Crystal, Space group, Functional, HSE06-D4 adsorption energy of COOH [eV], Adsorption energy of COOH relative to that of HCOO at the HSE06-D4 level [eV], HSE06-D4 adsorption energy of HCOO [eV]
Cu3Si2(01-15) slab, R-3m, the study of adsorption in HSE06+D4 (starting from r²SCAN's structures), -0.84, 0.99, -1.83
CaCu5In(0001) slab, R-3m, the study of adsorption in HSE06+D4 (starting from r²SCAN's structures), -1.97, 1.02, -2.99